r2SCAN+rVV10 predicts that the (20-21) face of BeSc2Si3 [P6/mmm] has a WF of 4.43 eV.

DFT-r2SCAN predicts that the (111) face of Zr2Si3 [Pmmn] has a WF of 4.07 eV.

DFT-r2SCAN predicts that the (100) face of Tl6CaBa [P4/mmm] has a WF of 3.41 eV.

r2SCAN+rVV10 predicts that the (041) face of YGe3 [Cmcm] has a WF of 4.34 eV.

DFT-r2SCAN predicts that the (102) face of NiCoFe2 [P4/mmm] has a WF of 4.78 eV.

r2SCAN+rVV10 predicts that the (0001) surface of As5Te4 [P-3m1] has a WF of 4.24 eV.

DFT-r2SCAN gives the (210) surface of Ba4ScNb3O12 [Im-3m] a WF of 1.57 eV.

DFT-PBEsol gives the (100) face of WTi [Fd-3m] a WF of 3.81 eV.